Computed values

crystal; symmetry; functional; result
Sr₃CaH₄Br₄; P4mm, #99; HSE06+D3; "computed least direct gap 4.69 eV; density 4.36 g/cm³; energy above competing phases 9 meV/atom"
Cd2ZnTeO6; R3; r²SCAN+rVV10; volume 12.2 Å³/atom
LuGaF₆; P4₂/mcm, #132; r²SCAN; net magnetic moment 0.00 μB/atom
BiSeI; Pnma, #62; r²SCAN, of the electrons alone; "birefringence 0.374; refractive index 2.889"